the V-Au compound V8Au (I4/mmm) was studied in r²SCAN, where its DOS(EF) (with SOC) equals 0.93 per eV per atom. Within r2SCAN+rVV10, TeSe2 (P-3m1) is found to have a DOS(EF) (with SOC) of 0.009 per eV per atom. Sr2HfRuO6 (I4/m) was studied in r²SCAN, where its DOS(EF) (with SOC) equals 0.27 per eV per atom. ThPo2Br2 (C2/m) was studied in r2SCAN+rVV10, where its DOS(EF) (with SOC) equals 0.28 per eV per atom.